First-principles data

r²SCAN+U run on Fe3Li2O14P4 (space group P2_1/c, #14) finished: elastic stiffness C46 = -11.9 GPa
r²SCAN+U run on Ba2Mn3O18Se6 (space group P2_1/c, #14) finished: elastic stiffness C11 = 103 GPa, elastic stiffness C12 = 45.5 GPa, elastic stiffness C13 = 31.7 GPa, elastic stiffness C22 = 113 GPa, elastic stiffness C23 = 33.0 GPa, elastic stiffness C33 = 46.1 GPa
r²SCAN+rVV10 run on MgSb4Se7 (space group C2/m) finished: elastic stiffness C11 = 62.0 GPa, elastic stiffness C12 = 29.4 GPa, elastic stiffness C13 = 14.4 GPa, elastic stiffness C22 = 90.4 GPa, elastic stiffness C23 = 14.6 GPa, elastic stiffness C33 = 38.6 GPa
DFT (r2SCAN) run on Ag3Zn2In (space group Pmmn) finished: elastic stiffness C11 = 146 GPa, elastic stiffness C12 = 69.3 GPa, elastic stiffness C13 = 72.9 GPa, elastic stiffness C22 = 104 GPa, elastic stiffness C23 = 74.8 GPa, elastic stiffness C33 = 113 GPa